Calculated properties

NaCs$_{2}$Br$_{3}$(11$\bar{2}$0) surface [P$\bar{3}$m1], d$_{slab}$ = 7.1 Å by DFT (PBEsol) -> ionization potential 5.33 eV